First-principles data

| formula | symmetry | method | energy difference ΔE with respect to the R3m ordered configuration [meV per atom] |
|---|---|---|---|
| monoclinic ordered GeSe₀.₂₅S₀.₇₅ | Pm | DFT-PBE | -0.825 |